{"compound": "InGaZnO₄ (amorphous, low density, 4.75 g/cm³)", "system": "Zn atom (bonded to 4 O; 3.31 Å from the defect) at interstitial H (charge -1; as H on metal; nearest metals Ga at 1.6 Å, In at 2.3 Å, Zn at 2.7 Å, Ga at 3.0 Å and Ga at 3.0 Å)", "method": "HSE06 on r2SCAN geometries", "remark": "such values missed their lab check; a learned potential made the glass; usually not the lowest form at this charge; includes a lasting rearrangement of the glass; the sign means little, as η is near 1", "C_Q (e²qQ/h) of ⁶⁷Zn [MHz]": -13.6}